r2SCAN run on m-hafnia, defect pair of an O vacancy defect and a Nb substitutional on Hf, on the O site with 4 Hf neighbours at a mean 2.20 Å, net spin 1 μB at charge -2 and 2 μB at charge -3, in a metastable form at charge -3 (remark: one charge would lose its carrier to a band; such barriers missed their lab check, and real ones can be far lower) finished: electron capture barrier Eb (classical, CCD, initial charge state q = -2) = 0.33 eV
DD-r2SCAN run on diamond cubic Si (Fd-3m), Sc on Si's site, net spin 0 μB at charge +1 and 1 μB at charge 0, in a metastable form at charge +1 (remark: one charge would lose its carrier to a band; the carrier changes its orbital on the way; such barriers missed their lab check, and real ones can be far lower) finished: classical hole capture barrier at charge 0 from the configuration coordinate diagram = 0.10 eV